First-principles data

- FeSnO₃F in Amm2, temperature: 300, grain: 20: Boltzmann equation in r2SCAN+U (remark: without scattering by spins) κ_l,avg (300 K, phonon BTE, r2SCAN+U) 11.61 W/(m·K), smallest principal value of the lattice thermal conductivity tensor at room temperature from the Boltzmann transport equation with r²SCAN+U 7.65 W/(m·K), ratio of maximum to minimum directional lattice thermal conductivity at room temperature from the Boltzmann transport equation with r2SCAN+U 2.00, orientationally averaged lattice contribution to the thermal conductivity for a crystallite size of 20 nm at room temperature (DFT+U, r2SCAN functional) 5.5 W/(m·K)
- TlPb2Mg2V3O12 in I41/acd, temperature: 300: Boltzmann equation in r2SCAN+U κ_l,avg (300 K, phonon BTE, r2SCAN+U) 0.89 W/(m·K), smallest principal value of the lattice thermal conductivity tensor at room temperature from the Boltzmann transport equation with r²SCAN+U 0.76 W/(m·K), ratio of maximum to minimum directional lattice thermal conductivity at room temperature from the Boltzmann transport equation with r2SCAN+U 1.25, mean relative phonon linewidth at room temperature (r2SCAN+U) 5.9 %, relative coherence contribution to the lattice thermal conductivity at room temperature (r2SCAN+U) 67 %
- AgCu₃O₂ (silver copper oxide) in R-3m, temperature: 300: Boltzmann equation in r2SCAN+U κ_l,avg (300 K, phonon BTE, r2SCAN+U) 2.49 W/(m·K), smallest principal value of the lattice thermal conductivity tensor at room temperature from the Boltzmann transport equation with r²SCAN+U 2.10 W/(m·K), ratio of maximum to minimum directional lattice thermal conductivity at room temperature from the Boltzmann transport equation with r2SCAN+U 1.55, mean relative phonon linewidth at room temperature (BTE, r2SCAN+U) 3.39 %, wave-like tunneling fraction of the lattice thermal conductivity at room temperature from the Boltzmann transport equation with r2SCAN+U 6.91 %
- BaMgMo₃O₈ (barium magnesium molybdenum oxide) in P6₃mc, temperature: 300: Boltzmann equation in r2SCAN+U κ_l,avg (300 K, phonon BTE, r2SCAN+U) 8.28 W/(m·K), lattice thermal conductivity along the least conductive direction at room temperature (r2SCAN+U) 3.46 W/(m·K), ratio of the largest to the smallest principal lattice thermal conductivity at room temperature in r2SCAN with a Hubbard U correction 3.1, mean relative phonon linewidth at room temperature (r2SCAN+U) 1.5 %, wave-like tunneling fraction of the lattice thermal conductivity at room temperature from the Boltzmann transport equation with r2SCAN+U 3.00 %
- ScMo(BO₃)₂ in R-3, temperature: 300: Boltzmann equation in r2SCAN+U (remark: without scattering by spins) κ_l,avg (300 K, phonon BTE, r2SCAN+U) 23.18 W/(m·K), lattice thermal conductivity along the least conductive direction at room temperature (r2SCAN+U) 19.5 W/(m·K), ratio of maximum to minimum directional lattice thermal conductivity at room temperature from the Boltzmann transport equation with r2SCAN+U 1.28